Calculated properties

DFT-PBE gives NiAs-type aluminum monophosphide (-0.5% biaxial strain in the (0001) plane) a density of states N(E) averaged over approximately EF ± 0.2 eV of 0.174 states/eV per atom, an average Fermi velocity of 5.617 10⁵ m/s, an E_strain of 0.450 meV per atom and an average of the two in-plane principal stresses (tension taken as positive) of -1.125 GPa. DFT-PBEsol gives Pb2HgSn2Te5 (P4mm, no. 99) (at 2 GPa) a density of states N(E) averaged over approximately EF ± 0.2 eV of 0.310 states/eV per atom. DFT (LDA) gives L12-ordered Fe3Au a density of states N(E) averaged over approximately EF ± 0.2 eV of 1.067 states/eV per atom, a spin polarization near the Fermi level of -30.42 %, a Hill shear modulus of 84.12 GPa, a Young's modulus (Voigt–Reuss–Hill average) of 216.4 GPa, an elastic constant C11 of 225.9 GPa and an elastic constant C12 of 140.5 GPa. DFT-PBE predicts that CdScGaC2 (P-4m2, no. 115) (remark: doubtful) has a density of states N(E) averaged over approximately EF ± 0.2 eV of 0.097 states/eV per atom.